First-principles data

Compound, Functional, Formation energy per atom [eV atom⁻¹]
double perovskite NbYbSr2O6, PBE+D3, -3.0